{"compound": "CaCe(AsO4)2", "space_group": "I-4m2", "method": "r2SCAN+rVV10", "bulk elastic modulus [GPa]": 126}
{"compound": "Bi₂MnSc₆", "space_group": "P-62m, no. 189", "method": "DFT (r2SCAN)", "bulk elastic modulus [GPa]": 62}
{"compound": "PbTl₂S₂", "space_group": "P-3m1, no. 164", "method": "DFT (r2SCAN)", "bulk elastic modulus [GPa]": 21}
{"compound": "Zn₂CdMgSe₄", "space_group": "I-42m, no. 121", "method": "DFT (r2SCAN)", "bulk elastic modulus [GPa]": 57}
{"compound": "GaSc₃O₆", "space_group": "Ia-3, no. 206", "method": "DFT (r2SCAN)", "bulk elastic modulus [GPa]": 186}
{"compound": "V₆SnO₁₂", "space_group": "P-1, no. 2", "method": "r2SCAN+U", "bulk elastic modulus [GPa]": 204}
{"compound": "Sn₃PdBa₂", "space_group": "P6/mmm, no. 191", "method": "DFT (r2SCAN)", "bulk elastic modulus [GPa]": 43}
{"compound": "Bi₄P₆Se₁₈", "space_group": "P-1, no. 2", "method": "r2SCAN+rVV10", "bulk elastic modulus [GPa]": 24}